{"formula": "low-density a-InGaZnO4 model with ρ = 5.53 g·cm⁻³", "case": "O atom (bonded to 1 In, 2 Ga and 1 Zn; 3.66 Å from the defect) at an O vacancy (charge +2; the missing O was bonded to 2 In and 1 Ga; nearest metals In at 2.5 Å, Ga at 3.0 Å, In at 3.0 Å, Zn at 3.1 Å and In at 3.3 Å)", "xc": "HSE06 on r2SCAN geometries", "remark": "such values missed their lab check; a learned potential made the glass", "quadrupole coupling C_Q of ¹⁷O [MHz]": -3.82}